DFT results

When mercuric molybdate (C2/c) is calculated with PBEsol, the electron effective mass is 0.75 m0.
We ran r²SCAN on PdPt3Si4 (P-1) and found that its mean atomic volume is 15 Å³/atom.
When Co2Hf3Ge4 (C2/m) is calculated with HSE06, the mean atomic volume is 16 Å³/atom.
We ran MS0 on In7P4As3 (R3m) (R3m order with 43% unlike pairs) and found that its heat of formation is -0.2 eV atom⁻¹.
We ran r2SCAN+D3(BJ) on nickel disulphide (P63mc) and found that its a is 3.323 Å, its length of lattice vector c is 10.11 Å, its mass per unit volume is 4.219 g/cc, its mean distance to the closest neighbouring atom is 2.245 Å, its shortest S–X distance (X in the first shell) is 2.244 Å and its longest S–neighbour distance in the first coordination sphere is 2.247 Å. As measured, NiS2 (vaesite, Pa-3) has a density of 4.46 g/cm³ (Ni-saturated phase, X-ray lattice data).
When C12H12S4 (P21/c) is calculated with DD-RSH-CAM, the calculated direct band gap is 3.434 eV.
We ran DD-r2SCANH on α-quartz silicon dioxide (+1.5% shear strain between [0001] and [11-20]) and found that its calculated VBM–CBM gap is 10.3 eV. When unstrained SiO2 (quartz, P3121) is measured, the band gap is 9.0 eV (approximate).
We ran LDA on Sr2WTiO6 (C2/m) and found that its DOS within ~0.2 eV of E_F is 0.270 states/eV per atom.
When RePd5 (Cmmm) is calculated with MACE-MPA-0 (machine-learned potential), the lowest optical-branch frequency at the BZ center (negative for an imaginary mode) is 82.21 cm-1.
We ran MACE-MPA-0 (machine-learned potential) on ZnCdGe2P3As (P1) and found that its lowest optical-branch frequency at the BZ center (negative for an imaginary mode) is 63.25 cm-1.
When Mn6SSe4Te (P3m1) is calculated with PBEsol, the mean atomic volume is 25 Å³/atom.
We ran r²SCAN on Mg2Cd4Se2S3Te (Cm) (+5.4% shear strain between [100] and [010]) and found that its calculated VBM–CBM gap is 1.3 eV.
When Sr2HfSnO6 (Fm-3m) (at 10 GPa) is calculated with PBEsol (remark: doubtful), the m_h* (harmonic average over directions) is 1.135 m0.
When Sr6N2BiAs (Fm-3m) (on the lattice of Sr6N2BiSb) is calculated with r²SCAN, the m_h* (harmonic average over directions) is 0.239 m0.
When LiNa2VSe4 (I-42m) is calculated with PET-OMat-S+D3(BJ) (machine-learned potential), the mean atomic volume is 24 Å³/atom.
When Nb2Os3Sn2 (R3m) is calculated with r²SCAN, the a is 4.467 Å, the length of lattice vector c is 21.70 Å, the mass per unit volume is 13.21 g/cc, the mean distance to the closest neighbouring atom is 2.684 Å, the shortest Sn–X distance (X in the first shell) is 2.667 Å and the longest Sn–neighbour distance in the first coordination sphere is 3.301 Å.
We ran PBEsol on α-sodium azide (remark: doubtful) and found that its mean atomic volume is 14 Å³/atom.
When Hf2Sn3S6Se4 (P3m1) is calculated with r2SCAN+rVV10, the m_h* (harmonic average over directions) is 0.338 m0.
We ran LDA on Pb4SSe2Te (I-42m) (remark: doubtful: the gap is so narrow that the bands may be inverted) and found that its electron effective mass is 0.44 m0.
We ran AM05 on BaCuSO (Pmmm) (-0.75% uniaxial strain along [001]) and found that its DOS within ~0.2 eV of E_F is 0.423 states/eV per atom and its average v_F is 4.297 10⁵ m/s.
When LaAgGa2Al (I-4m2) is calculated with PBEsol, the lowest optical-branch frequency at the BZ center (negative for an imaginary mode) is 66.04 cm-1.
When Co3CuNi4 (P4/mmm) is calculated with PBEsol, the DOS within ~0.2 eV of E_F is 1.004 states/eV per atom, the spin polarisation in the vicinity of the Fermi level is -68.32 % and the largest on-site spin moment is 1.666 μB.
We ran PBEsol on BaSrNiSbO6 (F-43m) and found that its calculated VBM–CBM gap is 0.0 eV.
When NiRuF6 (P312) (-3% uniaxial strain along [1-100]) is calculated with HSE06, the largest on-site spin moment is 1.802 μB.
We ran PBEsol on LaY2Lu3O9 (Cm) and found that its mean atomic volume is 14 Å³/atom.
When Cd2Zn6SeSTe6 (Cm) is calculated with PBEsol, the electron effective mass is 0.09 m0.
When V6TeSe (P3) is calculated with r²SCAN, the mean atomic volume is 14 Å³/atom.
We ran r²SCAN on Cd4La3LuPd8 (R-3m) and found that its heat of formation is -0.7 eV atom⁻¹.
When KAlSe2 (I4/mcm) is calculated with optPBE-vdW, the Voigt–Reuss–Hill shear modulus is 17.19 GPa, the aggregate Young's modulus Y (VRH) is 42.34 GPa, the c11 is 43.48 GPa, the c12 is 14.91 GPa and the c13 is 10.01 GPa.
When KBaAs (P-62m) is calculated with MS-B86bl, the heat of formation is -0.7 eV atom⁻¹.
We ran r²SCAN on Au6Cu5 (Immm) and found that its DOS within ~0.4 eV of E_F is 0.278 states/eV per atom.
We ran r²SCAN on LuIrAl (P-62m) and found that its lowest optical-branch frequency at the BZ center (negative for an imaginary mode) is 76.93 cm-1.